Simulation summary

Compound	Symmetry	System	Method	Remark	Result
CoAl5	P2/m	under +2% of biaxial strain in the (001) plane ({111} on the underlying cubic axes)	GGA-PBE	-	N(E) within ~0.4 eV of EF 0.427 states/eV per atom
WSSe	P-3m1	sheet, 2 layers	r2SCAN+D3(BJ)	-	cleavage energy Ecl 0.49 J m-2
LiOH (lithium hydroxide)	-	V_{H}× in a sheet, 24-atom host supercell	revPBE	-	net magnetic moment of the simulation cell (spin only) 1 μ_B; largest local magnetic moment (spin contribution) 0.734 μ_B
ordered Sn0.25Si0.25Ge0.5	R3m	(11-20) surface plane, H-terminated 4.1 Å slab	PET-OMat-S (machine-learned potential)	-	E_surf with the bulk solid and H2 molecules as reference states 0.175 J m-2
ordered GeSe0.5Te0.5	Cm	(010) surface plane, 10.1 Å thick film	HSE	-	ionization potential 5.17 eV
phenacite-type germanium nitride	-	(0001) surface plane, 4.7 Å thick film	HSE06@PBE	-	computed bandgap energy 1.34 eV
SnTiHf2S8	Pm	-	PBE+D3(BJ)	-	cell parameter a 5.721 angstrom; b 3.566 angstrom; c-axis lattice parameter 12.44 angstrom; ρ_calc 5.105 g/cm³; mean nearest-neighbour (NN) spacing 2.493 angstrom; angle β between the conventional lattice vectors a and c 90.65 degrees
LuLa	P-6m2	(11-20) surface, 8.9 Å film	PET-OMat-S (machine-learned potential)	-	E_surf 0.79 J m-2
Ni2Al3	R-3m	-	AM05	-	computed bandgap energy 0.00 eV
ordered Ga0.5Al0.5P0.5Sb0.5	R3m	(11-20) surface plane, 8.3 Å thick film	PET-OMat-S (machine-learned potential)	-	E_surf 0.50 J m-2
2H-molybdenum diselenide	-	H_{i}×, 24-atom host supercell	rev-vdW-DF2	-	maximum host-atom displacement 0.050 angstrom
Bi2Mg2Ca	P-3m1	(0001) surface plane, 7.6 Å thick film	PBEsol+D3(BJ)	doubtful: it includes the strain energy of another functional's geometry	E_surf 0.81 J m-2
cubic spinel cadmium indate	-	Au_{Cd}, 1 in every 4 substituted	GGA-PBE	-	net magnetic moment of the simulation cell (spin only) 1.04 μ_B; largest local magnetic moment (spin contribution) 0.458 μ_B
AlGaAu	F-43m	(110) surface plane, 6.5 Å thick film	GGA-PBE	-	mean nearest-neighbour (NN) spacing 2.649 angstrom; slab thickness d between the centres of the outermost atoms 4.751 angstrom; shortest nearest-neighbor distance 2.625 angstrom
Cu3Ga	P63/mmc	-	GGA-PBE	-	volume per atom 12.6 A^3/atom
RuTiO4	Cmmm	-	r²SCAN	-	N(E) within ~0.4 eV of EF 0.378 states/eV per atom; DOS spin polarization near EF -80.49 %; largest local magnetic moment (spin contribution) 1.508 μ_B